An O atom (bonded to 1 In, 1 Ga and 1 Zn; 3.69 Å from the defect) at an O vacancy holding one H (charge +1; as H on metal; the missing O was bonded to 1 In, 1 Ga and 2 Zn; nearest metals Ga at 1.9 Å, Zn at 2.0 Å, In at 2.1 Å, Zn at 2.6 Å and Ga at 3.5 Å) in non-crystalline InGaZnO4 formed by cooling at 270 kelvin per picosecond was studied in r2SCAN (remark: not checked against measurements; a learned potential made the glass; without the cell's charged background, about 0.2 eV higher per unit of positive charge; with the core hole its sign may differ), where its initial-state O 1s core-level shift (CLS) from the mean O binding energy in the defect-free film equals -0.40 eV and its initial-state O 1s core-level binding energy shift relative to the same atom in the defect-free structure equals 0.12 eV.